r2SCAN+rVV10 predicts that monoclinic Sr₃Zn₂Sb₄ in #12 has an elastic constant (C44) of 32.3 GPa, an elastic constant (C55) of 27.5 GPa, an elastic constant (C66) of 21.8 GPa, an elastic constant (C15) of 5.7 GPa, an elastic constant (C25) of -0.6 GPa and an elastic constant (C35) of 3.8 GPa. r²SCAN predicts that tetragonal RhPd₄In₅ in #123 has a states at the Fermi level per eV per atom of its element (Rh 4d) of 0.85, a states at the Fermi level per eV per atom of its element (Pd 4d) of 0.21, a states at the Fermi level per eV per atom of its element (In 5s) of 0.069 and a states at the Fermi level per eV per atom of its element (In 5p) of 0.31.